monoclinic La3As2Te (C2/m), spin-orbit: if heavy / Ziman's formula (on r2SCAN's electron-phonon coupling, with PBEsol's spin-orbit correction) / r2SCAN phonon-limited temperature coefficient of resistivity α at 300 K with any correction for spin-orbit coupling: 0.353 % per K
cubic IrHgIn3 (Pm-3m) / Ziman's formula (on r2SCAN's electron-phonon coupling, with PBEsol's spin-orbit correction) / r2SCAN phonon-limited temperature coefficient of resistivity α at 300 K with any correction for spin-orbit coupling: 0.341 % per K
orthorhombic Sc4Sb3S (Cmmm) / Ziman's formula (on r2SCAN's electron-phonon coupling, with PBEsol's spin-orbit correction) / r2SCAN phonon-limited temperature coefficient of resistivity α at 300 K with any correction for spin-orbit coupling: 0.369 % per K
Ta3NbC (C2/m) / Ziman's formula (on r2SCAN's electron-phonon coupling, with PBEsol's spin-orbit correction) / r2SCAN phonon-limited temperature coefficient of resistivity α at 300 K with any correction for spin-orbit coupling: 0.368 % per K
AlHf3N2 (P63/mmc) / Ziman's formula (on r2SCAN's electron-phonon coupling, with PBEsol's spin-orbit correction) / r2SCAN phonon-limited temperature coefficient of resistivity α at 300 K with any correction for spin-orbit coupling: 0.406 % per K
trigonal TlSn2Te3 (P-3m1), spin-orbit: if heavy / Ziman's formula (on r2SCAN's electron-phonon coupling, with PBEsol's spin-orbit correction) / r2SCAN phonon-limited temperature coefficient of resistivity α at 300 K with any correction for spin-orbit coupling: 0.338 % per K
rhombohedral silver tin diselenide (AgSnSe2) (R-3m) / Ziman's formula (on r2SCAN's electron-phonon coupling, with PBEsol's spin-orbit correction) / r2SCAN phonon-limited temperature coefficient of resistivity α at 300 K with any correction for spin-orbit coupling: 0.343 % per K
tetragonal YPt7Si2 (I4/mmm) / Ziman's formula (on r2SCAN's electron-phonon coupling, with PBEsol's spin-orbit correction) / r2SCAN phonon-limited temperature coefficient of resistivity α at 300 K with any correction for spin-orbit coupling: 0.363 % per K
hexagonal Zr2CSb (P63/mmc) / Ziman's formula (on r2SCAN's electron-phonon coupling, with PBEsol's spin-orbit correction) / r2SCAN phonon-limited temperature coefficient of resistivity α at 300 K with any correction for spin-orbit coupling: 0.382 % per K
orthorhombic Hf3AlN (Cmcm) / Ziman's formula (on r2SCAN's electron-phonon coupling, with PBEsol's spin-orbit correction) / r2SCAN phonon-limited temperature coefficient of resistivity α at 300 K with any correction for spin-orbit coupling: 0.381 % per K
tetragonal SrZnIn2Sn (I4mm) / Ziman's formula (on r2SCAN's electron-phonon coupling, with PBEsol's spin-orbit correction) / r2SCAN phonon-limited temperature coefficient of resistivity α at 300 K with any correction for spin-orbit coupling: 0.342 % per K
tetragonal Ta4SeS (P4mm) / Ziman's formula (on r2SCAN's electron-phonon coupling, with PBEsol's spin-orbit correction) / r2SCAN phonon-limited temperature coefficient of resistivity α at 300 K with any correction for spin-orbit coupling: 0.356 % per K
TaW2C2 (R-3m) / Ziman's formula (on r2SCAN's electron-phonon coupling, with PBEsol's spin-orbit correction) / r2SCAN phonon-limited temperature coefficient of resistivity α at 300 K with any correction for spin-orbit coupling: 0.379 % per K
Ta2PtBe2 (P4/mbm) / Ziman's formula (on r2SCAN's electron-phonon coupling, with PBEsol's spin-orbit correction) / r2SCAN phonon-limited temperature coefficient of resistivity α at 300 K with any correction for spin-orbit coupling: 0.372 % per K
TaBSe (R-3m) / Ziman's formula (on r2SCAN's electron-phonon coupling, with PBEsol's spin-orbit correction) / r2SCAN phonon-limited temperature coefficient of resistivity α at 300 K with any correction for spin-orbit coupling: 0.410 % per K
orthorhombic Pt3Cu4Ag (Pmmm), spin-orbit: if heavy / Ziman's formula (on r2SCAN's electron-phonon coupling, with PBEsol's spin-orbit correction) / r2SCAN phonon-limited temperature coefficient of resistivity α at 300 K with any correction for spin-orbit coupling: 0.349 % per K
rock-salt tin arsenide (Fm-3m) / Ziman's formula (on r2SCAN's electron-phonon coupling, with PBEsol's spin-orbit correction) / r2SCAN phonon-limited temperature coefficient of resistivity α at 300 K with any correction for spin-orbit coupling: 0.351 % per K
hexagonal ThScSn (P63/mmc) / Ziman's formula (on r2SCAN's electron-phonon coupling, with PBEsol's spin-orbit correction) / r2SCAN phonon-limited temperature coefficient of resistivity α at 300 K with any correction for spin-orbit coupling: 0.349 % per K
hexagonal TaRhGa (P-62m) / Ziman's formula (on r2SCAN's electron-phonon coupling, with PBEsol's spin-orbit correction) / r2SCAN phonon-limited temperature coefficient of resistivity α at 300 K with any correction for spin-orbit coupling: 0.358 % per K
cubic Ti2MoIr (Fm-3m) / Ziman's formula (on r2SCAN's electron-phonon coupling, with PBEsol's spin-orbit correction) / r2SCAN phonon-limited temperature coefficient of resistivity α at 300 K with any correction for spin-orbit coupling: 0.384 % per K
tetragonal Na4HgIn3 (P-4m2) / Ziman's formula (on r2SCAN's electron-phonon coupling, with PBEsol's spin-orbit correction) / r2SCAN phonon-limited temperature coefficient of resistivity α at 300 K with any correction for spin-orbit coupling: 0.341 % per K
Sc10Ge3Sb3 (P-62m) / Ziman's formula (on r2SCAN's electron-phonon coupling, with PBEsol's spin-orbit correction) / r2SCAN phonon-limited temperature coefficient of resistivity α at 300 K with any correction for spin-orbit coupling: 0.368 % per K
AlB2-type tantalum diboride / Ziman's formula (on r2SCAN's electron-phonon coupling, with PBEsol's spin-orbit correction) / r2SCAN phonon-limited temperature coefficient of resistivity α at 300 K with any correction for spin-orbit coupling: 0.405 % per K
tetragonal YHf4N5 (I4/m) / Ziman's formula (on r2SCAN's electron-phonon coupling, with PBEsol's spin-orbit correction) / r2SCAN phonon-limited temperature coefficient of resistivity α at 300 K with any correction for spin-orbit coupling: 0.414 % per K
Zr2PtSi2 (Immm) / Ziman's formula (on r2SCAN's electron-phonon coupling, with PBEsol's spin-orbit correction) / r2SCAN phonon-limited temperature coefficient of resistivity α at 300 K with any correction for spin-orbit coupling: 0.384 % per K
Nb3Mo3SnSi (R3) / Ziman's formula (on r2SCAN's electron-phonon coupling, with PBEsol's spin-orbit correction) / r2SCAN phonon-limited temperature coefficient of resistivity α at 300 K with any correction for spin-orbit coupling: 0.377 % per K
tetragonal Y5Cu2Bi (I4/mcm) / Ziman's formula (on r2SCAN's electron-phonon coupling, with PBEsol's spin-orbit correction) / r2SCAN phonon-limited temperature coefficient of resistivity α at 300 K with any correction for spin-orbit coupling: 0.344 % per K
orthorhombic Ba2Au3Zn (Imm2), spin-orbit: if heavy / Ziman's formula (on r2SCAN's electron-phonon coupling, with PBEsol's spin-orbit correction) / r2SCAN phonon-limited temperature coefficient of resistivity α at 300 K with any correction for spin-orbit coupling: 0.341 % per K
CaTh4As5 (Immm) / Ziman's formula (on r2SCAN's electron-phonon coupling, with PBEsol's spin-orbit correction) / r2SCAN phonon-limited temperature coefficient of resistivity α at 300 K with any correction for spin-orbit coupling: 0.351 % per K
orthorhombic YPtGa (Pnma) / Ziman's formula (on r2SCAN's electron-phonon coupling, with PBEsol's spin-orbit correction) / r2SCAN phonon-limited temperature coefficient of resistivity α at 300 K with any correction for spin-orbit coupling: 0.348 % per K
B2 IrAl (Pm-3m) / Ziman's formula (on r2SCAN's electron-phonon coupling, with PBEsol's spin-orbit correction) / r2SCAN phonon-limited temperature coefficient of resistivity α at 300 K with any correction for spin-orbit coupling: 0.381 % per K
orthorhombic SrCa2Ir (Cmcm) / Ziman's formula (on r2SCAN's electron-phonon coupling, with PBEsol's spin-orbit correction) / r2SCAN phonon-limited temperature coefficient of resistivity α at 300 K with any correction for spin-orbit coupling: 0.343 % per K